Computed values

Hf$_{6}$NbSn$_{2}$ (space group P31m), neutral Nb on the Hf site (Nb$_\text{Hf}$) (11-fold site), 27-atom supercell, elemental reference states by PBEsol -> ΔE$_{f}$ 0.7 eV
SrTi$_{2}$Nb$_{2}$O$_{6}$ (space group P4/mmm), neutral Ti on the Nb site (Ti$_\text{Nb}$), 44-atom supercell, elemental reference states by r²SCAN -> ΔE$_{f}$ -0.9 eV
Ba3Zr2O6 (space group I4/mmm), neutral O interstitial, 33-atom cell, from the pure elements by rSCAN (remark: doubtful: it includes the strain energy of another functional's geometry) -> ΔE$_{f}$ -4.2 eV
arsenic triselenide (space group C2/m), neutral Se-site vacancy (V$_\text{Se}$) (site 2 of 3), 30-atom simulation cell, As-rich chemical potentials by r²SCAN (remark: doubtful: it includes the strain energy of another functional's geometry) -> ΔE$_{f}$ 0.8 eV
Hf2ZrTiTe8, neutral Hf vacancy in a sheet, 36-atom cell, from the pure elements by AM05 (remark: doubtful: it includes the strain energy of another functional's geometry) -> ΔE$_{f}$ 4.4 eV
Nb4AlGeC2 (space group P-6m2), neutral Nb-on-Ge antisite, 32-atom cell, from the pure elements by PET-MAD-S 1.6 (machine-learned potential) -> ΔE$_{f}$ 1.8 eV
ZrRu$_{6}$P$_{4}$ (space group P-6m2), neutral P on the Ru site (P$_\text{Ru}$) (4-fold site), 33-atom supercell, elemental reference states by PET-OMat-S (machine-learned potential) -> ΔE$_{f}$ 2.5 eV
Ca$_{2}$RhIn$_{3}$ (space group R-3m), neutral Ca on the Rh site (Ca$_\text{Rh}$), 24-atom supercell, elemental reference states by PBEsol (remark: doubtful: the cell, or its vacuum, may be too small for this result) -> ΔE$_{f}$ 0.7 eV
YScSe$_{2}$ (space group P4/mmm), neutral Y self-interstitial (Y$_\text{i}$), 32-atom supercell, elemental reference states by PBEsol (remark: doubtful: a label or description may not fit the structure that was computed) -> ΔE$_{f}$ 2.8 eV
In5AlN5As (space group P1), neutral In vacancy (site 3 of 5), 24-atom cell, from the pure elements by r2SCAN+D3(BJ) (remark: doubtful: it includes the strain energy of another functional's geometry) -> ΔE$_{f}$ 5.3 eV
MgCd$_{4}$HgS$_{6}$ (space group Cm), neutral S-site vacancy (V$_\text{S}$) (site 2 of 6), 36-atom supercell, elemental reference states by r²SCAN -> ΔE$_{f}$ 3.2 eV
MgCuSb (space group Cmc2$_{1}$), neutral Li in an interstitial position (Li$_\text{i}$), 24-atom supercell, elemental reference states by HSE06 (remark: doubtful: it includes the strain energy of another functional's geometry) -> ΔE$_{f}$ 0.3 eV
Ca$_{4}$InSb (space group P4/mmm), neutral Sb on the Ca site (Sb$_\text{Ca}$), 24-atom supercell, elemental reference states by r²SCAN -> ΔE$_{f}$ 0.5 eV
BaLaAuTe3 (space group Cmcm), neutral La-on-Au antisite, 36-atom cell, from the pure elements by r²SCAN -> ΔE$_{f}$ 0.1 eV
Mn$_{4}$Fe$_{2}$GeSi (space group P-4m2), neutral Si on the Mn site (Si$_\text{Mn}$) (site 3 of 3), 32-atom supercell, elemental reference states by PBEsol (remark: doubtful) -> ΔE$_{f}$ 1.5 eV
La$_{4}$SnPTe$_{2}$ (space group P2/m), neutral P on the Te site (P$_\text{Te}$) (site 2 of 2), 32-atom supercell, elemental reference states by vdW-DF-cx (remark: doubtful: it includes the strain energy of another functional's geometry) -> ΔE$_{f}$ 0.5 eV
ZrFe$_{10}$Si$_{2}$ (space group C2/m), neutral Fe on the Si site (Fe$_\text{Si}$), 26-atom supercell, elemental reference states by r²SCAN -> ΔE$_{f}$ 1.4 eV
Ge$_{3}$Si$_{3}$N$_{8}$ (space group P-6), neutral F in an interstitial position (F$_\text{i}$), 28-atom supercell, elemental reference states by r²SCAN (remark: doubtful: a missing or small moment may come from starting with too little spin, or none) -> ΔE$_{f}$ -0.4 eV
Li$_{2}$SnI$_{4}$ (space group P-1), neutral Li self-interstitial (Li$_\text{i}$), 35-atom supercell, elemental reference states by HSE06 (remark: doubtful: it includes the strain energy of another functional's geometry) -> ΔE$_{f}$ -0.1 eV
Mg$_{5}$LaY$_{2}$ (space group I4/mmm), neutral La on the Y site (La$_\text{Y}$), 40-atom supercell, elemental reference states by LDA (remark: doubtful: it includes the strain energy of another functional's geometry) -> ΔE$_{f}$ 0.0 eV
tetragonal yttrium oxychloride, neutral Li in an interstitial position (Li$_\text{i}$), 24-atom supercell, elemental reference states by PET-OMat-S (machine-learned potential) -> ΔE$_{f}$ 1.2 eV
Ti$_{3}$MnRh$_{2}$ (space group P4/mmm), neutral Mn-site vacancy (V$_\text{Mn}$), 24-atom supercell, elemental reference states by HSE06 (remark: doubtful: it includes the strain energy of another functional's geometry) -> ΔE$_{f}$ 0.8 eV
SrAl (space group Cmcm), neutral O interstitial, 32-atom cell, Al-rich by PBEsol -> ΔE$_{f}$ -4.9 eV
GaAl$_{2}$N$_{2}$As (space group P3m1), neutral N on the As site (N$_\text{As}$) (site 2 of 2), 48-atom supercell, elemental reference states by HSE06 (remark: doubtful: it includes the strain energy of another functional's geometry) -> ΔE$_{f}$ -1.7 eV